{"compound": "periclase (MgO)", "system": "gold incorporated on the magnesium sublattice, charge -1, no free-carrier scattering", "method": "HSE06 (partly with r2SCAN force constants) + T-matrix and Boltzmann transport", "remark": "the same calculation in r2SCAN missed its lab check on dopants that give free carriers; the defect's scattering is probably a little low; may not be converged in the phonon mesh", "n_defect for a 10% reduction in κL at 300 K [cm⁻³]": 1.9e+19, "n_defect for a 50% reduction in κL at 300 K [cm⁻³]": 2.5e+20}